First-principles data

compound; space group; case; theory; E_f [eV per atom]
CaW4As4; Cmmm, No. 65; non-spin-polarized; r2SCAN; -0.06
FeRhO2(SO4); Fddd, No. 70; -; r²SCAN+U+rVV10; -1.28
Mn2SnO6; P4_2/mnm, No. 136; -; r²SCAN+U; -1.83
K2PtO4; I4/mmm; -; r2SCAN; -0.89